LiTaO3(11-20) covered by Cu(111); r2SCAN+rVV10; shortest distance across: 1.95 Å; interface dipole: 0.788 eV
cubic C(111) covered by Ni3B(010); r2SCAN+rVV10; shortest distance across: 1.60 Å
SnO2(101) covered by Ta2C(01-11); r2SCAN+rVV10; shortest distance across: 2.00 Å; interface dipole: -1.06 eV
Fm-3m Pt(110) on Pnma YScO3(100); r2SCAN+rVV10; shortest distance across: 2.01 Å; interface dipole: 1.10 eV